First-principles data

At the a search for surface states (r2SCAN) level, IrSbS (Pca21) (face: (1 0 0)) shows a theoretical total extent of surface states into the band gap of 0.91 eV, a theoretical energy by which filled surface states extend into the bandgap of 0.49 eV and a theoretical extension of empty surface states into the gap from the conduction band edge of 0.42 eV.